## H-covered Ge(111), reaction GeH3SiH3(g) + H* → SiH3* + GeH4(g) (exchange with a surface group; the two bonds swap partners) at a surface Ge atom, 1.25 nm² cell
r2SCAN+rVV10 results
length of the new Si-Ge bond in the product: 2.39 Å